Simulation summary

[DFT-r2SCAN] tetragonal CaMnAsBi (I4/mmm) (remark: doubtful: it includes the strain energy of another functional's geometry): formation energy = -0.73 eV/atom